Al1 N1, $\mathrm{Hf_{Al}}$-$\mathrm{V_{Al}}$ associate, charge -1, spin 1/2, about C1 symmetry, nucleus: Al with 4 N at 1.87 to 1.90 Å, 1.87 Å from the atom with the most spin
functional: DFT-HSE06
remark: the isotropic part lacks core polarization
isotropic hyperfine parameter a for ²⁷Al: -29.4 MHz
b(²⁷Al) = (A$_∥$ − A$_{iso}$)/2: 1.09 MHz